AgCu3Ni [Imm2, No. 44]
functional: HSE06
density of states within about 0.2 eV of the Fermi level: 0.275 states/eV per atom

In4NP3 [R3m, No. 160]
functional: HSE06
remark: doubtful: the average over energy may be far from the value at the Fermi level itself, and can even change the other way
density of states within about 0.2 eV of the Fermi level: 0.033 states/eV per atom

Hf4AuGa [I422]
functional: HISS
density of states within about 0.2 eV of the Fermi level: 0.897 states/eV per atom

epsilon-OTi, (10-10) biaxial strain, ε = -0.8%
functional: HSE06
density of states within about 0.2 eV of the Fermi level: 0.060 states/eV per atom
energy relative to the unstrained cell: 2.045 meV/atom
mean in-plane stress, positive in tension: -4.089 GPa

Ti2V2Ir [I4/mmm]
functional: PBEsol
density of states within about 0.2 eV of the Fermi level: 0.988 states/eV per atom
shear modulus (Hill average): 77.85 GPa
Young's modulus (Hill average): 206.3 GPa
elastic constant C11: 309.1 GPa
elastic constant C12: 122.0 GPa
elastic constant C13: 149.6 GPa

CoIrNb [P6_3/mmc, No. 194], uniaxial strain ε = +1.2% along [11-20]
functional: PBEsol
density of states within about 0.2 eV of the Fermi level: 0.777 states/eV per atom
energy relative to the unstrained cell: 2.121 meV/atom
uniaxial stress, positive in tension: 4.222 GPa

AgGa7 [Fm-3m]
functional: r2SCAN
density of states within about 0.2 eV of the Fermi level: 0.311 states/eV per atom

As2CaLaPd2 [P-3m1, No. 164], uniaxial strain ε = +2.4% along [11-20]
functional: PBEsol
density of states within about 0.2 eV of the Fermi level: 0.354 states/eV per atom
uniaxial stress, positive in tension: 2.463 GPa

CuFe2Pd4Pt [Cmmm, No. 65], at p = 16 GPa
functional: r2SCAN
density of states within about 0.2 eV of the Fermi level: 0.484 states/eV per atom
spin polarisation near the Fermi level: -36.49 %
largest spin moment on one atom: 3.459 μB

In2La3 [Immm, No. 71]
functional: PBEsol
density of states within about 0.2 eV of the Fermi level: 0.876 states/eV per atom
shear modulus (Hill average): 21.58 GPa
Young's modulus (Hill average): 56.16 GPa
Drude plasma energy (mean over directions): 2.807 eV
resistivity times mean free path, ρλ (mean over directions): 21.84 10⁻¹⁶ Ω m²
Poisson's ratio (Hill average): 0.301

LiPSn [R-3m, No. 166]
functional: PBEsol
density of states within about 0.2 eV of the Fermi level: 0.105 states/eV per atom

VHfCN [I-4m2], on the lattice of TiHfCN
functional: r2SCAN+SOC
density of states within about 0.2 eV of the Fermi level: 0.444 states/eV per atom

In2LaNiSi [Imm2, No. 44]
functional: LDA
density of states within about 0.2 eV of the Fermi level: 0.293 states/eV per atom

IrMgTiZn [F-43m, No. 216]
functional: PBEsol
density of states within about 0.2 eV of the Fermi level: 0.767 states/eV per atom
mean Fermi velocity: 3.154 10⁵ m/s
shear modulus (Hill average): 50.67 GPa
Young's modulus (Hill average): 136.4 GPa
elastic constant C11: 179.8 GPa
elastic constant C12: 130.8 GPa

In2Te [Cmcm, No. 63], under biaxial strain of +2% in the (100) plane, other dimensions fixed
functional: HISS+SOC
density of states within about 0.2 eV of the Fermi level: 0.272 states/eV per atom
energy relative to the unstrained cell: 4.130 meV/atom
mean in-plane stress, positive in tension: 1.049 GPa

AlCu5 [Cmmm, No. 65], lattice fixed to that of Ni5Al
functional: LDA
density of states within about 0.2 eV of the Fermi level: 0.281 states/eV per atom